First-principles data

When MgSc5SnZr (space group Amm2) is calculated with DFT-PBEsol, the bulk modulus B_0 is 67 GPa.

We ran DFT (r2SCAN) on CoGeZr2 (space group P2_1/m) and found that its electronic density of states near the Fermi level (within about 0.2 eV) is 0.912 states/eV per atom.

We ran SCAN+rVV10 on a (110) slab of COTi2 (space group I4_1/amd) (9.0 Å thick film) and found that its E_vac − E_F is 3.2 eV.

We ran DFT (r2SCAN) on an iron dopant on a manganese site (FeMn) in AlF5Mn (space group Cmcm) (1 out of 6) and found that its M_tot per cell is 29 μ_B and its largest single-site spin moment (m_max) is 4.372 μ_B.

When a neutral boron monovacancy (VB) (site 3 of 5) in B6CLi (space group Amm2) (64-atom supercell, elemental reference states) is calculated with DFT (r2SCAN), the E_form is 5.1 eV.

When Al5BaSc4 (space group P4/mmm) is calculated with hybrid DFT (HSE06) (remark: doubtful: it includes the strain energy of another functional's geometry), the formation energy from the elements is -0.4 eV/atom.

When Au2MnZn (space group Fm-3m) is calculated with PBEsol+DMFT, the largest persistent d-electron local moment in the paramagnet is 3.658 μ_B and the largest unscreened (instantaneous) d-shell local moment is 3.761 μ_B.

When Bi3O4Se2Y (space group Amm2) is calculated with hybrid DFT (HSE06), the calculated band gap is 2.2 eV.